Computed values

crystal; symmetry; system; functional; remark; result
monoclinic Ti2ScYO7; C2; +2% uniaxial strain along [100]; DFT (PBEsol); -; "hole eff. mass (directional harmonic avg.) 1.797 m_e; elastic strain energy 2.154 meV per atom; applied uniaxial stress (σ > 0 for tension) 2.504 GPa"
trigonal ordered In0.5Al0.5P; P3m1; -; optB88-vdW; -; hole eff. mass (directional harmonic avg.) 0.284 m_e
ScGa3O6; Cm; -; DFT (PBEsol); doubtful; hole eff. mass (directional harmonic avg.) 1.035 m_e
Ge4SSeTe2; -; sheet, +3% biaxial strain in its plane; DFT-LDA; -; "hole eff. mass (directional harmonic avg.) 0.180 m_e; elastic strain energy 15.56 meV per atom; mean in-plane 2D stress (positive = tensile) 3.816 N/m"